When NbSbF10 (space group P-1) is calculated with r2SCAN+rVV10 shifted to the HSE06 gap, the refractive index at long wavelengths is 1.52, the electronic permittivity is 2.30, the refractive index at 589 nm is 1.53, the birefringence at long wavelengths is 0.048, the birefringence at 589 nm is 0.051 and the Abbe number is 64.